Calculated properties

Compound	Method	Energy per atom referenced to the C2/c structure [meV atom⁻¹]
high quartz (SiO2)	non-SCC DFTB (tight binding)	4.72